Computed values

Task: estimate the r2SCAN+rVV10 result for triclinic C16H30N4O2S2 (space group P-1, triclinic).
Answer: average partial charge on carbon by Bader partitioning 0.35 e, average partial charge on hydrogen by Bader partitioning 0.06 e, average partial charge on oxygen by Bader partitioning -1.26 e, average partial charge on nitrogen by Bader partitioning -1.28 e and average partial charge on sulfur by Bader partitioning 0.03 e

Q: What does r2SCAN+U give for monoclinic Mn3Ti3Sn2O16 (space group Cm, monoclinic)?
A: The b-axis electron effective mass is 2.3 m0, the m_e*[100] is 5.4 m0 and the electron effective mass perpendicular to the ab plane is 13 m0.

Task: estimate the DFT-r2SCAN result for Sr2Rh3PtAs4 (space group P-4m2).
Answer: real relative permittivity (n² − k²) at 633 nm -3.3 and imaginary part of the dielectric function at 633 nm 9.4

Task: estimate the r2SCAN+rVV10 result for hexagonal Cs2RbBi (space group P6_3/mmc, hexagonal).
Answer: principal component of the electric field gradient at the cesium site -4.08 ×10²¹ V/m², quadrupole asymmetry parameter for cesium 0.00, magnitude of e²qQ/h at the Cs site 0.338 MHz, highest ν_NQR(Cs) 0.072 MHz, principal component of the electric field gradient at the rubidium site 8.06 ×10²¹ V/m² and quadrupole asymmetry parameter for rubidium 0.00

Task: estimate the r2SCAN+rVV10 result for tetragonal CsPb2Cl5.
Answer: elastic stiffness C11 45.5 GPa, elastic stiffness C12 25.0 GPa, elastic stiffness C13 11.5 GPa, elastic stiffness C33 21.0 GPa, elastic stiffness C44 11.9 GPa and elastic stiffness C66 19.7 GPa

Task: estimate the r2SCAN+rVV10 result for Rb2TaNiS4 (space group Fddd).
Answer: valence band effective density of states N_v at 300 K 5.8e+20 cm⁻³, spacing between the uppermost valence band and the next one of like spin 0.00 eV and energy offset to the valence-band maximum of the other spin channel 0.38 eV

Q: What does DFT-HSE06 give for Mg2MnAsO6 (space group P1)?
A: The calculated band-gap energy is 2.81 eV.

Q: What does DFT-r2SCAN give for ScTiCo2 (space group P4/mmm)?
A: The net spin moment is 0.28 μB per atom.

Task: estimate the DFT-r2SCAN result for cubic Y3Ni4Ga4 (space group I-43m, cubic).
Answer: net spin moment 0.14 μB per atom

Q: What does DFT-r2SCAN give for hexagonal YMgTl (space group P-62m, hexagonal)?
A: The real relative permittivity (n² − k²) at 633 nm is 0.39 and the imaginary part of the dielectric function at 633 nm is 28.

Task: estimate the DFT-r2SCAN result for Na2AuF6 (space group P21/c).
Answer: E_above_hull 52 meV/atom, cohesive energy 3.17 eV/atom, ρ_calc 4.60 g/cm^3 and ΔH_f (incl. SOC) -1.988 eV/atom

Q: What does DFT-r2SCAN give for monoclinic NbFe2Ni8 (space group C2/m, monoclinic)?
A: The average volume per atom is 11.4 A^3/atom.

Task: estimate the DFT-r2SCAN result for rhombohedral Nb2Zn3Al (space group R-3m, rhombohedral) (remark: metallic, and in good metals electrons carry most of the heat).
Answer: B/G ratio 1.45, speed of longitudinal sound waves 6.29 km s⁻¹, shear wave velocity 3.77 km s⁻¹, v_m 4.17 km s⁻¹, characteristic Debye temperature Θ 504 K and minimum lattice thermal conductivity 1.3 W m⁻¹ K⁻¹

Task: estimate the DFT-r2SCAN result for monoclinic CaCu3Ga2Ru2O12 (space group C2/m, monoclinic).
Answer: E_above_hull 7 meV/atom, cohesive energy 4.80 eV/atom and ρ_calc 6.35 g/cm^3

Task: estimate the DFT-r2SCAN result for orthorhombic Sr2NiGa3 (space group Pmm2, orthorhombic).
Answer: real relative permittivity (n² − k²) at 633 nm -7.3 and imaginary part of the dielectric function at 633 nm 12

Q: What does DFT-r2SCAN give for rhombohedral LaYMg2Ag4 (space group R-3m, rhombohedral)?
A: The La 5d PDOS per atom integrated over occupied states is 2.6, the La 5d-band center vs. E_F (occupied states) is -1.71 eV, the La 4f PDOS per atom integrated over occupied states is 0.1, the La 4f-band center vs. E_F (occupied states) is -2.03 eV, the Y 4d PDOS per atom integrated over occupied states is 2.5 and the Y 4d-band center vs. E_F (occupied states) is -1.95 eV.

Task: estimate the DFT-r2SCAN result for cubic Yb4Rh7Sb6 (space group Im-3m, cubic).
Answer: E_form -0.89 eV/atom

Q: What does DFT-r2SCAN give for orthorhombic LiPbScO4 (space group Imma, orthorhombic)?
A: The average electron effective mass is 0.36 m0.

Q: What does DFT-r2SCAN give for tetragonal Sc2CoAl4Si2 (space group I4/mmm, tetragonal)?
A: The ρλ along the worst axis is 63.7 ×10⁻¹⁶ Ω m².

Task: estimate the r2SCAN+U+rVV10 result for tetragonal CuCoBr4 (space group I-4, tetragonal).
Answer: net spin moment 0.33 μB per atom

Task: estimate the DFT-r2SCAN result for monoclinic Fe4GeAs3 (space group Pm, monoclinic).
Answer: E_form -0.05 eV/atom

Q: What does DFT-r2SCAN give for NaBa6 (space group P-1)?
A: The average volume per atom is 63.6 A^3/atom.

Task: estimate the DFT-r2SCAN result for monoclinic Mg7Ga2Al2 (space group C2/m, monoclinic).
Answer: L* 93, a* 0.00, CIE b* 0.00 and CIELAB chroma C* 0.00

Q: What does DFT-r2SCAN give for rhombohedral Y8As4P3S (space group R-3m, rhombohedral)?
A: The elastic stiffness C11 is 165 GPa, the elastic stiffness C12 is 41.9 GPa, the elastic stiffness C13 is 54.4 GPa, the elastic stiffness C33 is 153 GPa, the elastic stiffness C44 is 74.6 GPa and the elastic stiffness C14 is -17.3 GPa.